OH adsorbed on α-cristobalite SiO2(101) with 4.9 Si-CH3 per nm², coverage 0.61 per nm², reacted: its O on 1 Si, CH3 came loose from the slab, and in the surface 1 Si-C bond opened; ωB97M-V//r2SCAN+rVV10 (remark: not checked against measurements; other products may be lower); reactive adsorption energy from the gas (negative if exothermic): -1.96 eV
XeF2 adsorbed on silicon (100)-(2×1) with one OH and one H on every dimer, the OH groups lined up on the same side of the row, coverage 0.85 per nm², reacted: split into Xe (unbound) and 2 × F (on Si), 2 Xe-F bonds opened; rev-vdW-DF2//r2SCAN+rVV10 (remark: not checked against measurements; other products may be lower); reactive adsorption energy from the gas (negative if exothermic): -6.66 eV